First-principles data

With GGA-PBEsol, we obtain for vanadium substituting for Au in purple plague (AuAl2) (sublattice concentration 1/8) (remark: doubtful) an energy of substitution of 3.02 eV.
With GGA-PBEsol, we obtain for a neutral V_N center in ordered Ga0.75Al0.25N (No. 121) (32-atom supercell) (remark: doubtful) a net magnetic moment of the simulation cell (spin only) of 0.086 μB and a maximum spin magnetic moment on a single atom of 0.006 μB.
Calculations on TiWMo2Co12 (P-6m2) with HISS yield an electronic density of states near the Fermi level (within about 0.4 eV) of 0.343 states/eV per atom.
With r²SCAN, we obtain for a neutral In_I center (site 1 of 3) in In4TlI5 (No. 166) (30-atom supercell) a net magnetic moment of the simulation cell (spin only) of 2 μB and a maximum spin magnetic moment on a single atom of 0.382 μB.
With MACE-MPA-0 (machine-learned potential), we obtain for the (11-20) surface of Cr2RhN (R3m) (6.7 Å film) a surface formation energy of 2.39 J/m^2.
With r2SCAN+SOC, we obtain for a neutral V_C center (next to 2 Nb and 4 Ta) in Nb2Ta4HfC7 (No. 12) (28-atom supercell) an electronic density of states near the Fermi level (within about 0.4 eV) of 0.322 states/eV per atom.
With r²SCAN, we obtain for the (11-20) facet of CuCoRhIr (No. 156) (t_film = 4.0 Å) an electronic density of states near the Fermi level (within about 0.2 eV) of 0.949 states/eV per atom, a spin polarisation near the Fermi level of -19.50 % and a maximum spin magnetic moment on a single atom of 2.304 μB.
With GGA-PBEsol, we obtain for the (100) facet of CuFeO (No. 129) (t_film = 11.3 Å) (remark: not the ground state) a workfunction of 4.11 eV.
Calculations on Pd12ZrSc3 (No. 123) with r²SCAN yield an electronic density of states near the Fermi level (within about 0.4 eV) of 0.528 states/eV per atom.
With r2SCAN+SOC, we obtain for Al5InN3P3 (No. 156) an electronic density of states near the Fermi level (within about 0.4 eV) of 0.069 states/eV per atom.
With TPSSh, we obtain for tetragonal scheelite BiVO4 (I41/a) a calculated maximum gap around the Fermi energy of 2.937 eV and a calculated highest occupied to lowest unoccupied eigenvalue gap of 2.937 eV.
With DFT-LDA, we obtain for SnMgGe2O7 (No. 5) a formation energy from the elements of -2.10 eV atom⁻¹.
With GGA-PBEsol, we obtain for a Cu_Pd center (5-fold site) in InPd3La2Si4 (No. 115) (sublattice concentration 1/12) an energy of substitution of 1.08 eV.
With r2SCAN+rVV10, we obtain for CoY6Br10 (No. 2) a net magnetic moment μ of 0.06 μB per atom.
With r2SCANh, we obtain for an As_S center (site 1 of 2) in Zn3S2Te (No. 9) (sublattice concentration 1/12) (remark: doubtful) a net magnetic moment of the simulation cell (spin only) of 0.500 μB and a maximum spin magnetic moment on a single atom of 0.150 μB.
Calculations on the (110) facet of GaIn2Mg (No. 119) (t_film = 8.8 Å) with r2SCAN+D4 (remark: doubtful: it includes the strain energy of another functional's geometry) yield a surface formation energy of 0.67 J/m^2.